* monoclinic intermetallic Zn5Ga4Al2 in C2/m, #12: r2SCAN meta-GGA bulk modulus B 73 GPa
* NaTm(SeO4)2 in P-1: r2SCAN meta-GGA bulk modulus B 71 GPa